[r2SCAN] tetragonal BaTiO3 [P4mm], Pd on Ba's site (remark: the perfect host is probably unstable at 0 K): shortest Pd–O bond length, q = -1 = 2.20 Å, palladium displacement from the lattice site in the -1 charge state = 0.57 Å, shortest Pd–O bond length, q = -2 = 2.62 Å, palladium displacement from the lattice site in the -2 charge state = 0.50 Å
[DD-RSH-CAM] α-tellurium(IV) oxide [P4_12_12, #92], palladium interstitial: shortest Pd–O bond length, q = +4 = 1.89 Å, shortest Pd–O bond length, q = +2 = 1.94 Å, shortest Pd–O bond length, q = +1 = 2.08 Å, shortest Pd–O bond length, q = 0 = 1.99 Å